DFT-r2SCAN predicts that an O atom (bonded to 1 In and 2 Ga; 2.56 Å from the defect) at an O vacancy holding one H (charge -1; as H on metal; the missing O was bonded to 3 In; nearest metals In at 1.7 Å, In at 2.1 Å, In at 2.3 Å, Ga at 3.0 Å and Zn at 3.1 Å) in amorphous phase of In-Ga-Zn-O with 4:2:3 cation stoichiometry (remark: not checked against measurements; a learned potential made the glass; it may ionize in a larger cell; metals trap two of the electrons, and in HSE06 such forms are almost never as stable as charge +1; without the cell's charged background, about 0.2 eV higher per unit of positive charge; with the core hole its sign may differ) has an O 1s XPS binding energy shift (initial-state approximation) referenced to the mean of all O sites in the defect-free film of 0.04 eV and an initial-state contribution to the O 1s binding energy shift, referenced to the same atom with no defect present of 0.14 eV.
DFT-r2SCAN predicts that an O atom (bonded to 2 In, 1 Ga and 1 Zn; 2.53 Å from the defect) at an O vacancy (charge 0; the missing O was bonded to 3 In and 1 Zn; nearest metals Zn at 1.6 Å, In at 1.6 Å, In at 2.3 Å, In at 2.5 Å and Ga at 3.6 Å) in amorphous InGaZnO₄ (remark: not checked against measurements; a learned potential made the glass; with the core hole its sign may differ) has an O 1s XPS binding energy shift (initial-state approximation) referenced to the mean of all O sites in the defect-free film of 0.45 eV and an initial-state contribution to the O 1s binding energy shift, referenced to the same atom with no defect present of 0.16 eV.
DFT-r2SCAN predicts that an O atom (bonded to 3 Ga; 3.22 Å from the defect) at interstitial H (charge -1; as H on metal; nearest metals In at 1.8 Å, Zn at 2.0 Å, In at 2.8 Å, Ga at 2.9 Å and Zn at 3.2 Å) in amorphous phase of In-Ga-Zn-O with 1:3:2 cation stoichiometry (remark: not checked against measurements; a learned potential made the glass; usually not the lowest form at this charge; without the cell's charged background, about 0.2 eV higher per unit of positive charge; with the core hole its sign may differ) has an O 1s XPS binding energy shift (initial-state approximation) referenced to the mean of all O sites in the defect-free film of 0.43 eV and an initial-state contribution to the O 1s binding energy shift, referenced to the same atom with no defect present of 0.08 eV.
DFT-r2SCAN gives an O atom (bonded to 2 In and 1 Zn; 1.58 Å from the defect) at interstitial H (charge +1; as a hydroxyl; nearest metals In at 2.5 Å, In at 2.7 Å, In at 2.8 Å, Zn at 2.8 Å and In at 2.9 Å) in amorphous phase of In-Ga-Zn-O with 2:1:2 cation stoichiometry (remark: not checked against measurements; a learned potential made the glass; includes a lasting rearrangement of the glass; without the cell's charged background, about 0.2 eV higher per unit of positive charge; with the core hole its sign may differ) an O 1s XPS binding energy shift (initial-state approximation) referenced to the mean of all O sites in the defect-free film of -0.24 eV and an initial-state contribution to the O 1s binding energy shift, referenced to the same atom with no defect present of 0.30 eV.
DFT-r2SCAN predicts that an O atom (neighbours In at 2.12 Å (which has 4 O), In at 2.17 Å (5 O), Zn at 2.18 Å (4 O), In at 2.22 Å (5 O); 2.54 Å from the defect) at interstitial H (charge -1; as H on metal; nearest metals Zn at 1.8 Å, In at 1.8 Å, Ga at 2.3 Å, Zn at 2.6 Å and In at 3.5 Å) in amorphous phase of In-Ga-Zn-O with 3:1:2 cation stoichiometry (remark: not checked against measurements; a learned potential made the glass; usually not the lowest form at this charge; without the cell's charged background, about 0.2 eV higher per unit of positive charge; with the core hole its sign may differ) has an O 1s XPS binding energy shift (initial-state approximation) referenced to the mean of all O sites in the defect-free film of -0.08 eV and an initial-state contribution to the O 1s binding energy shift, referenced to the same atom with no defect present of -0.69 eV.
DFT-r2SCAN gives an O atom (bonded to 1 In and 3 Zn; 3.87 Å from the defect) at an O vacancy (charge +2; the missing O was bonded to 4 Zn; nearest metals Zn at 1.9 Å, Zn at 2.3 Å, Zn at 2.3 Å, Zn at 2.6 Å and Zn at 3.1 Å) in amorphous indium-zinc oxide (1:5 In:Zn) (remark: not checked against measurements; a learned potential made the glass; without the cell's charged background, about 0.2 eV higher per unit of positive charge; with the core hole its sign may differ) an O 1s XPS binding energy shift (initial-state approximation) referenced to the mean of all O sites in the defect-free film of -0.42 eV and an initial-state contribution to the O 1s binding energy shift, referenced to the same atom with no defect present of -0.23 eV.
DFT-r2SCAN predicts that an O atom (bonded to 1 In, 1 Ga and 2 Zn; 2.57 Å from the defect) at an O vacancy holding one H (charge +1; as H on metal; the missing O was bonded to 1 In, 1 Ga and 2 Zn; nearest metals Zn at 1.9 Å, Zn at 1.9 Å, In at 2.3 Å, Ga at 2.9 Å and Ga at 3.6 Å) in amorphous phase of In-Ga-Zn-O with 1:1:2 cation stoichiometry (remark: not checked against measurements; a learned potential made the glass; without the cell's charged background, about 0.2 eV higher per unit of positive charge; with the core hole its sign may differ) has an O 1s XPS binding energy shift (initial-state approximation) referenced to the mean of all O sites in the defect-free film of 0.01 eV and an initial-state contribution to the O 1s binding energy shift, referenced to the same atom with no defect present of 0.27 eV.
DFT-r2SCAN predicts that an O atom (bonded to 3 In; to 4 In without the defect; 2.44 Å from the defect) at interstitial H (charge -1; as H on metal; nearest metals In at 1.8 Å, In at 2.5 Å, In at 2.9 Å, In at 3.2 Å and Zn at 3.3 Å) in amorphous phase of In-Ga-Zn-O with 2:1:3 cation stoichiometry (remark: not checked against measurements; a learned potential made the glass; usually not the lowest form at this charge; without the cell's charged background, about 0.2 eV higher per unit of positive charge; with the core hole its sign may differ) has an O 1s XPS binding energy shift (initial-state approximation) referenced to the mean of all O sites in the defect-free film of -0.45 eV and an initial-state contribution to the O 1s binding energy shift, referenced to the same atom with no defect present of -0.61 eV.
DFT-r2SCAN gives an O atom (bonded to 2 In and 1 Ga; 2.79 Å from the defect) at an O vacancy holding one H (charge +1; as H on metal; the missing O was bonded to 2 In, 1 Ga and 1 Zn; nearest metals In at 2.1 Å, Zn at 2.2 Å, In at 2.2 Å, Ga at 2.5 Å and Zn at 3.0 Å) in amorphous phase of In-Ga-Zn-O with 2:1:1 cation stoichiometry (remark: not checked against measurements; a learned potential made the glass; without the cell's charged background, about 0.2 eV higher per unit of positive charge; with the core hole its sign may differ) an O 1s XPS binding energy shift (initial-state approximation) referenced to the mean of all O sites in the defect-free film of -0.56 eV and an initial-state contribution to the O 1s binding energy shift, referenced to the same atom with no defect present of 0.22 eV.
DFT-r2SCAN gives an O atom (bonded to 3 In; 3.13 Å from the defect) at interstitial H (charge -1; as a hydroxyl; nearest metals In at 2.9 Å, In at 2.9 Å, In at 2.9 Å, In at 3.0 Å and In at 3.0 Å) in amorphous In2O3 (remark: not checked against measurements; a learned potential made the glass; it may ionize in a larger cell; metals trap two of the electrons, and in HSE06 such forms are almost never as stable as charge +1; includes a lasting rearrangement of the glass; without the cell's charged background, about 0.2 eV higher per unit of positive charge; with the core hole its sign may differ) an O 1s XPS binding energy shift (initial-state approximation) referenced to the mean of all O sites in the defect-free film of -0.49 eV and an initial-state contribution to the O 1s binding energy shift, referenced to the same atom with no defect present of -0.23 eV.
DFT-r2SCAN predicts that an O atom (bonded to 3 In and 1 Zn; 3.74 Å from the defect) at an O vacancy holding one H (charge +1; as H on metal; the missing O was bonded to 3 In and 1 Zn; nearest metals Zn at 2.0 Å, In at 2.1 Å, In at 2.2 Å, In at 2.7 Å and Zn at 2.8 Å) in amorphous indium-zinc oxide (1:3 In:Zn) (remark: not checked against measurements; a learned potential made the glass; without the cell's charged background, about 0.2 eV higher per unit of positive charge; with the core hole its sign may differ) has an O 1s XPS binding energy shift (initial-state approximation) referenced to the mean of all O sites in the defect-free film of -0.16 eV and an initial-state contribution to the O 1s binding energy shift, referenced to the same atom with no defect present of -0.07 eV.
DFT-r2SCAN predicts that an O atom (bonded to 1 In and 3 Zn; 3.01 Å from the defect) at interstitial H (charge -1; as H on metal; nearest metals Zn at 1.5 Å, In at 2.2 Å, Zn at 2.5 Å, In at 2.6 Å and Zn at 2.8 Å) in amorphous In-Zn oxide (In:Zn = 1:2) (remark: not checked against measurements; a learned potential made the glass; usually not the lowest form at this charge; includes a lasting rearrangement of the glass; without the cell's charged background, about 0.2 eV higher per unit of positive charge; with the core hole its sign may differ) has an O 1s XPS binding energy shift (initial-state approximation) referenced to the mean of all O sites in the defect-free film of 0.20 eV and an initial-state contribution to the O 1s binding energy shift, referenced to the same atom with no defect present of -0.06 eV.
DFT-r2SCAN predicts that an O atom (neighbours Ga at 1.83 Å (which has 4 O), Ga at 1.86 Å (3 O), In at 2.21 Å (6 O); 2.3 Å from the defect) at an O vacancy (charge 0; the missing O was bonded to 3 Ga; nearest metals Ga at 1.6 Å, Ga at 1.7 Å, Ga at 2.4 Å, Ga at 2.8 Å and Ga at 3.2 Å) in amorphous In-Ga-Zn oxide (In:Ga:Zn = 1:4:1) (remark: not checked against measurements; a learned potential made the glass; with the core hole its sign may differ) has an O 1s XPS binding energy shift (initial-state approximation) referenced to the mean of all O sites in the defect-free film of 0.16 eV and an initial-state contribution to the O 1s binding energy shift, referenced to the same atom with no defect present of 0.35 eV.
DFT-r2SCAN gives an O atom (bonded to 2 In and 2 Ga; 3.72 Å from the defect) at interstitial H (charge -1; as a hydroxyl; nearest metals Ga at 2.3 Å, Ga at 2.4 Å, In at 2.6 Å, Ga at 2.8 Å and Ga at 3.0 Å) in amorphous indium-gallium oxide (1:5 In:Ga) (remark: not checked against measurements; a learned potential made the glass; metals trap two of the electrons, and in HSE06 such forms are almost never as stable as charge +1; without the cell's charged background, about 0.2 eV higher per unit of positive charge; with the core hole its sign may differ) an O 1s XPS binding energy shift (initial-state approximation) referenced to the mean of all O sites in the defect-free film of -0.15 eV and an initial-state contribution to the O 1s binding energy shift, referenced to the same atom with no defect present of -0.04 eV.
DFT-r2SCAN gives an O atom (bonded to 1 In, 1 Ga and 1 Zn; 2.76 Å from the defect) at an O vacancy holding two H (charge +2; as one H on metal and a hydroxyl; the missing O was bonded to 2 In, 1 Ga and 1 Zn; nearest metals Zn at 2.0 Å, Ga at 2.1 Å, In at 2.5 Å, In at 2.9 Å and Ga at 3.2 Å) in amorphous In-Ga-Zn oxide (In:Ga:Zn = 1:2:1) (remark: not checked against measurements; a learned potential made the glass; without the cell's charged background, about 0.2 eV higher per unit of positive charge; with the core hole its sign may differ) an O 1s XPS binding energy shift (initial-state approximation) referenced to the mean of all O sites in the defect-free film of -0.56 eV and an initial-state contribution to the O 1s binding energy shift, referenced to the same atom with no defect present of -0.17 eV.
DFT-r2SCAN predicts that an O atom (bonded to 1 In and 2 Ga; 3.39 Å from the defect) at interstitial H (charge +1; as a hydroxyl; nearest metals Ga at 2.4 Å, In at 2.7 Å, In at 2.8 Å, Ga at 3.1 Å and Ga at 3.3 Å) in amorphous indium-gallium oxide (1:1 In:Ga) (remark: not checked against measurements; a learned potential made the glass; without the cell's charged background, about 0.2 eV higher per unit of positive charge; with the core hole its sign may differ) has an O 1s XPS binding energy shift (initial-state approximation) referenced to the mean of all O sites in the defect-free film of 0.54 eV and an initial-state contribution to the O 1s binding energy shift, referenced to the same atom with no defect present of 0.11 eV.
DFT-r2SCAN gives an O atom (bonded to 3 Ga; 3.38 Å from the defect) at interstitial H (charge +1; as a hydroxyl; nearest metals Ga at 2.3 Å, In at 2.5 Å, Ga at 2.7 Å, Ga at 2.8 Å and In at 3.1 Å) in amorphous indium-gallium oxide (1:2 In:Ga) (remark: not checked against measurements; a learned potential made the glass; without the cell's charged background, about 0.2 eV higher per unit of positive charge; with the core hole its sign may differ) an O 1s XPS binding energy shift (initial-state approximation) referenced to the mean of all O sites in the defect-free film of -0.03 eV and an initial-state contribution to the O 1s binding energy shift, referenced to the same atom with no defect present of 0.03 eV.
DFT-r2SCAN predicts that an O atom (bonded to 2 In, 1 Ga and 1 Zn; 3.09 Å from the defect) at interstitial H (charge +1; as a hydroxyl; nearest metals In at 2.3 Å, In at 2.6 Å, In at 2.7 Å, In at 2.7 Å and Ga at 3.0 Å) in amorphous phase of In-Ga-Zn-O with 2:2:1 cation stoichiometry (remark: not checked against measurements; a learned potential made the glass; includes a lasting rearrangement of the glass; without the cell's charged background, about 0.2 eV higher per unit of positive charge; with the core hole its sign may differ) has an O 1s XPS binding energy shift (initial-state approximation) referenced to the mean of all O sites in the defect-free film of 0.32 eV and an initial-state contribution to the O 1s binding energy shift, referenced to the same atom with no defect present of 0.06 eV.
DFT-r2SCAN predicts that an O atom (bonded to 3 In and 1 Zn; 2.63 Å from the defect) at an O vacancy holding two H (charge 0; as two H on metals; the missing O was bonded to 4 In and 1 Zn; nearest metals Zn at 1.7 Å, In at 2.4 Å, In at 2.6 Å, In at 2.7 Å and In at 2.7 Å) in amorphous indium-zinc oxide (5:1 In:Zn) (remark: not checked against measurements; a learned potential made the glass; with the core hole its sign may differ) has an O 1s XPS binding energy shift (initial-state approximation) referenced to the mean of all O sites in the defect-free film of 0.65 eV and an initial-state contribution to the O 1s binding energy shift, referenced to the same atom with no defect present of 0.29 eV.
DFT-r2SCAN predicts that an O atom (of a hydroxyl; neighbours Zn at 1.97 Å (which has 4 O), Ga at 2.07 Å (5 O), Ga at 2.11 Å (5 O); H at 0.978 Å; 0.98 Å from the defect) at an O vacancy holding two H (charge +2; as one H on metal and a hydroxyl; the missing O was bonded to 1 In and 3 Zn; nearest metals In at 2.0 Å, Zn at 2.1 Å, Zn at 2.3 Å, Zn at 2.8 Å and Zn at 3.1 Å) in amorphous phase of In-Ga-Zn-O with 3:1:1 cation stoichiometry (remark: not checked against measurements; a learned potential made the glass; without the cell's charged background, about 0.2 eV higher per unit of positive charge; with the core hole its sign may differ) has an O 1s XPS binding energy shift (initial-state approximation) referenced to the mean of all O sites in the defect-free film of 1.02 eV and an initial-state contribution to the O 1s binding energy shift, referenced to the same atom with no defect present of 1.24 eV.
DFT-r2SCAN gives an O atom (bonded to 2 In and 1 Ga; 3.86 Å from the defect) at interstitial H (charge +1; as a hydroxyl; nearest metals Ga at 2.4 Å, In at 2.6 Å, In at 2.9 Å, Zn at 3.0 Å and Ga at 3.1 Å) in amorphous In-Ga-Zn oxide (In:Ga:Zn = 2:3:1) (remark: not checked against measurements; a learned potential made the glass; includes a lasting rearrangement of the glass; without the cell's charged background, about 0.2 eV higher per unit of positive charge; with the core hole its sign may differ) an O 1s XPS binding energy shift (initial-state approximation) referenced to the mean of all O sites in the defect-free film of -0.37 eV and an initial-state contribution to the O 1s binding energy shift, referenced to the same atom with no defect present of 0.04 eV.
DFT-r2SCAN gives an O atom (bonded to 1 In, 1 Ga and 2 Zn; 3.19 Å from the defect) at an O vacancy holding one H (charge +1; as H on metal; the missing O was bonded to 1 Ga and 2 Zn; nearest metals Ga at 1.7 Å, Zn at 1.9 Å, Zn at 2.9 Å, Ga at 3.4 Å and Zn at 3.4 Å) in amorphous In-Ga-Zn oxide (In:Ga:Zn = 1:1:4) (remark: not checked against measurements; a learned potential made the glass; without the cell's charged background, about 0.2 eV higher per unit of positive charge; with the core hole its sign may differ) an O 1s XPS binding energy shift (initial-state approximation) referenced to the mean of all O sites in the defect-free film of -0.17 eV and an initial-state contribution to the O 1s binding energy shift, referenced to the same atom with no defect present of 0.15 eV.
DFT-r2SCAN predicts that an O atom (bonded to 1 Ga and 2 Zn; 3.12 Å from the defect) at an O vacancy holding two H (charge +2; as one H on metal and a hydroxyl; the missing O was bonded to 4 Zn; nearest metals Zn at 2.1 Å, Zn at 2.2 Å, Zn at 2.3 Å, Zn at 2.8 Å and Zn at 3.7 Å) in amorphous gallium-zinc oxide (1:5 Ga:Zn) (remark: not checked against measurements; a learned potential made the glass; without the cell's charged background, about 0.2 eV higher per unit of positive charge; with the core hole its sign may differ) has an O 1s XPS binding energy shift (initial-state approximation) referenced to the mean of all O sites in the defect-free film of -0.31 eV and an initial-state contribution to the O 1s binding energy shift, referenced to the same atom with no defect present of 0.19 eV.
DFT-r2SCAN gives an O atom (bonded to 2 In and 1 Ga; 2.93 Å from the defect) at interstitial H (charge +1; as a hydroxyl; nearest metals Ga at 2.5 Å, In at 2.7 Å, Ga at 2.9 Å, Ga at 3.2 Å and In at 3.2 Å) in amorphous indium-gallium oxide (3:1 In:Ga) (remark: not checked against measurements; a learned potential made the glass; without the cell's charged background, about 0.2 eV higher per unit of positive charge; with the core hole its sign may differ) an O 1s XPS binding energy shift (initial-state approximation) referenced to the mean of all O sites in the defect-free film of -0.22 eV and an initial-state contribution to the O 1s binding energy shift, referenced to the same atom with no defect present of 0.07 eV.